crystal	space group	system	method	remark	result
Sc5Bi4Se	I4/mmm	(001) surface, 14.6 Å film	optPBE-vdW	-	work function 4.08 eV
Bi2Sb4SeTe8	#8	free-standing 2D crystal, 2L	rVV10	doubtful	electron affinity 4.63 eV
Fe11Ge5 (iron germanide)	#221	neutral Fe antisite on the Ge site (FeGe) (site 2 of 3), 32-atom simulation cell, Ge-rich chemical potentials	r2SCAN meta-GGA	-	defect formation energy 0.00 eV
Cs2KRhCl6 (cesium potassium rhodium chloride)	#225	-	r²SCAN+SOC	doubtful: it includes the strain energy of another functional's geometry	energy of formation -1.76 eV/atom
In6AlP6As	#160	neutral In vacancy (VIn) (site 4 of 6), 42 atoms/cell	DFT (PBEsol)	doubtful: it relaxed to a cell whose proportions differ from the given one's by over 8%	theoretical gap between filled and empty levels 0.000 eV
AsP3	#8	Sb substitutional on As (SbAs), 1 out of 12	r²SCAN+D3(BJ)	-	lattice constant b 3.358 Å; lattice constant c 5.818 Å; mean distance from the doped site to its 3 nearest neighbours 2.544 Å
Mg-In-Sn-Bi compound MgInSnBi	#99	(110) surface plane, thickness t = 9.7 Å	r²SCAN+SOC	doubtful	density of states within about 0.2 eV of the Fermi level 0.401 states/eV per atom
Co-Pt-Pd compound Co3PtPd	#160	-	DFT (PBEsol)	-	net moment 1.18 μB/atom
Sr-In compound SrIn5	#191	(11-20) surface plane, thickness t = 10.3 Å	r²SCAN+SOC	-	work function 3.60 eV
BaLaAl2Ge2 (barium lanthanum aluminum germanide)	#164	neutral La vacancy (VLa), 54 atoms per supercell, pure elements as reference	HSE06 hybrid DFT	doubtful: it includes the strain energy of another functional's geometry	defect formation energy 3.84 eV
Sc2Se3 (scandium selenide)	#15	neutral Se vacancy (VSe) (site 2 of 2), 30 atoms/cell	DFT (PBEsol)	doubtful: the moment doesn't fit the electron count, so bands are partly filled on this k-mesh	net spin moment of the cell 1.04 μB; largest spin moment on one atom 0.113 μB
Ti3B4	C2/m	S substituting for B (9-fold site), 1 in 20	r2SCAN meta-GGA	-	density of states within about 0.4 eV of the Fermi level 0.308 states/eV per atom
Sc-Ag-Zn compound ScAgZn2	#225	(110) surface plane, thickness t = 9.0 Å	HSE06 hybrid DFT	-	theoretical band gap 0.00 eV
V-W-Mo compound VW5Mo6	#71	(001) surface plane, thickness t = 19.9 Å	r2SCAN meta-GGA	doubtful	density of states within about 0.2 eV of the Fermi level 0.582 states/eV per atom
Ag2SiTe3 (010)	#36	thickness t = 3.8 Å	DFT (PBEsol)	-	electron affinity 3.90 eV
Sr3AgIn	Cmcm	(001) surface, 11.3 Å film	DFT (PBEsol)	doubtful	density of states within about 0.2 eV of the Fermi level 0.992 states/eV per atom
Zn2Sn2SiGeO10	#5	-	DFT (PBEsol)	-	energy of formation -1.87 eV/atom
TiMo3S5Se3	#8	Sb substitutional on Mo (SbMo) (site 3 of 3), 1 out of 6	rev-vdW-DF2	doubtful: it includes the strain energy of another functional's geometry	substitution energy 4.25 eV
Ga3Al2PAs4	Cm	(010) surface, 8.0 Å film	r2SCAN meta-GGA	-	ionization energy 5.47 eV
RbInBiH (rubidium indium bismuth hydride)	#160	neutral H vacancy (VH), 32 atoms/cell	r2SCAN meta-GGA	-	mean outward shift of the defect site's first shell of neighbours -0.174 Å; largest shift of a host atom 0.174 Å
HfIrGe (hafnium iridium germanide)	#186	-	DFT (PBEsol)	-	lowest optical phonon at the zone centre (negative if imaginary) 85.98 cm⁻¹
W-Mo-Rh-Co compound WMoRhCo5	#38	-	DFT (PBEsol)	-	density of states within about 0.4 eV of the Fermi level 0.853 states/eV per atom; spin polarisation near the Fermi level -3.50 %; largest spin moment on one atom 0.464 μB
RuNiSi (ruthenium nickel silicide)	#156	Zn substitutional on Ni (ZnNi) (next to 3 Ni, 6 Ru and 5 Si), 1 out of 12	HISS	-	density of states within about 0.4 eV of the Fermi level 0.334 states/eV per atom
Pt-Ag compound Pt3Ag7	#25	(110) surface plane, thickness t = 6.9 Å	HSE12s	-	work function 4.69 eV
Y3Au4Si4	Immm	neutral Au-on-Si antisite (3-fold site), 33-atom cell, from the pure elements	DFT (PBEsol)	-	defect formation energy 0.99 eV
ZrTiSe4	P2/m	Li substituting for Ti, 1 in 4	r²SCAN+D3(BJ)	-	lattice constant a 5.966 Å; lattice constant b 3.703 Å; lattice constant c 6.359 Å; mean distance from the doped site to its 6 nearest neighbours 2.708 Å; change in volume per atom -1.084 %
Ni-Sn-In compound Ni3Sn2In	#63	-	r2SCAN meta-GGA	-	energy of formation -0.17 eV/atom
Ca-Co-Ni-Ga compound CaCoNi2Ga4	#166	(11-20) surface plane, thickness t = 6.0 Å	DFT (PBEsol)	-	work function 4.26 eV
Li2Ti6O13 (lithium titanium oxide)	#12	Ta substitutional on Ti (TaTi) (site 2 of 3), 1 out of 12	DFT (PBEsol)	-	net spin moment of the cell 1 μB; largest spin moment on one atom 0.142 μB
V-Mo compound VMo6	#166	-	DFT (PBEsol)	-	density of states within about 0.2 eV of the Fermi level 0.524 states/eV per atom
YSc2CuAl3Ge2 (110)	#38	thickness t = 7.6 Å	r2SCAN meta-GGA	-	mean distance to the nearest neighbour 2.634 Å; distance between the film's outermost nuclei 6.985 Å; shortest distance between two atoms 2.408 Å
SrI2 (strontium iodide)	#61	(010) surface plane, thickness t = 22.7 Å	r²SCAN+D3(BJ)-ATM	-	surface energy 0.28 J/m2